Computed values

Bi14O16(SO2)(SO4)4 (C2)
functional: r2SCAN+rVV10
formation energy: -1.45 eV per atom

ErCuO2 (R-3m, no. 166)
functional: DFT (r2SCAN)
formation energy: -2.65 eV per atom